r2SCAN+rVV10 run on diamond cubic Si finished: heat of formation = 0.00 eV/atom
r2SCAN+rVV10 run on InVO₄-III finished: volumetric mass density = 4.77 g/cc, E_compound − E_competing phases = -55 meV/atom, cohesive energy = 5.48 eV/atom; vs expt.: InVO4 (phase not stated): density = 4.61 g/cm³ (crystalline phase)